DFT results

[transition-state theory on r²SCAN+rVV10] a-Al2O3 (7.2 OH/nm²), reaction [C2H3O2]* + Mo(MeCp)(CO)2(NO) → [C2H3O2]Mo(MeCp)(CO)(NO)* + CO (Mo(MeCp)(CO)2(NO) = dicarbonyl(methylcyclopentadienyl)(nitrosyl)molybdenum) at a full inhibitor layer of acetic acid (bound by AcOH + OH* → C2H3O2* + H2O; 5.4 per nm²), less one molecule per cell,, surface cell area 1.11 nm², p = 10 Pa (remark: not checked against measurements; an unconfirmed saddle; one patch of a glass that a learned potential made; the reference layer relaxed to a lower form; the slab has a lower form; with estimated vibrations): log10 of net reaction events per site per second at 150 °C, disregarding competing reactions = -13.5, log10 of net reaction events per site per second at 250 °C, disregarding competing reactions = -11.1, log10 of net reaction events per site per second at 350 °C, disregarding competing reactions = -9.5
[transition-state theory on HSE06-D3(BJ)//r²SCAN+rVV10] amorphous SiO2 with 4.1 OH per nm², reaction O-[C3H9Si]* + SiH2(NEt2)2 → O-SiH2(NEt2)* + [C3H9Si]NEt2 (SiH2(NEt2)2 = bis(diethylamino)silane) at a full inhibitor layer of (dimethylamino)trimethylsilane (bound by SiMe3(NMe2) + H* → SiC3H9* + C2H7N; 2.8 per nm²), less one molecule per cell,, 1.45 nm² cell, gas at 10 Pa (remark: not checked against measurements; from a constrained structure, not a true saddle; one patch of a glass that a learned potential made; the slab has a lower form; with estimated vibrations): log10 of net reaction events per site per second at 150 °C, disregarding competing reactions = -22.3, log10 of net reaction events per site per second at 250 °C, disregarding competing reactions = -18.8, log10 of net reaction events per site per second at 350 °C, disregarding competing reactions = -16.4
[transition-state theory on r²SCAN+rVV10] bare Cu(111), reaction MoOCl4 → MoOCl3* + Cl*, 0.88 nm² cell, gas at 10 Pa (remark: this method missed its lab check on sticking probabilities; the product can fall back, so it assumes a further step that takes 1 s): log10 of net reaction events per site per second at 150 °C, disregarding competing reactions = 2.7, log10 of net reaction events per site per second at 250 °C, disregarding competing reactions = 2.3, log10 of net reaction events per site per second at 350 °C, disregarding competing reactions = 2.0, log10 of net reaction events per site per second at 450 °C, disregarding competing reactions = 1.8
[transition-state theory on HSE06-D3(BJ)//r²SCAN+rVV10] a-HfO2 (6.7 OH/nm²), reaction GaMe3 → GaMe2* + Me* (GaMe3 = trimethylgallium), surface cell area 1.19 nm², p = 10 Pa (remark: r2SCAN+rVV10 missed its lab check on sticking probabilities; one patch of a glass that a learned potential made; the product can fall back, so it assumes a further step that takes 1 s; with estimated vibrations): log10 of net reaction events per site per second at 150 °C, disregarding competing reactions = -4.3, log10 of net reaction events per site per second at 250 °C, disregarding competing reactions = -6.1, log10 of net reaction events per site per second at 350 °C, disregarding competing reactions = -7.5, log10 of net reaction events per site per second at 450 °C, disregarding competing reactions = -8.6